Computed values

gas-phase reaction SiCpCl3 → SiCl3 + Cp by PBE0-D3(BJ) => shortest Si-C bond to the ligand that leaves, measured in the reactant before dissociation 1.872 Å, d_max(Si-C) to the leaving ligand in the reactant 3.561 Å, total Wiberg-Mayer bond order to the dissociating ligand 0.89, relaxed force constant of the cleaved bond, before cleavage 263 N/m, Bader fragment charge of the leaving ligand before dissociation -0.63 e, unrelaxed electronic dissociation energy 374 kJ/mol